monoclinic ordered SnS1.25Te0.75 (space group Pm, #6) by PBE+D3(BJ) -> formation energy -0.33 eV/atom
monoclinic CGeSi5Sn (space group Cm, #8) by DFT (r2SCAN) -> formation energy 0.29 eV/atom
Al3BN4, sheet by DFT (r2SCAN) -> formation energy -0.97 eV/atom
monoclinic GaSbSe2Te (space group Pm, #6) by PBE+D3(BJ) -> formation energy -0.26 eV/atom
dolerophanite (Cu2O5S) by DFT (LDA) (remark: doubtful: it includes the strain energy of another functional's geometry) -> formation energy -1.08 eV/atom [expt.: formation enthalpy = -927.6 kJ/mol (298 K)]
ThCd3 (space group P63/mmc) by DFT (PBEsol) -> formation energy -0.16 eV/atom
monoclinic S2Se4Sn3 (space group C2/m, #12) by DFT (r2SCAN) (remark: doubtful: it includes the strain energy of another functional's geometry) -> formation energy -0.44 eV/atom
Sn4S5Se3 (space group R3m) by DFT (PBE) -> formation energy -0.35 eV/atom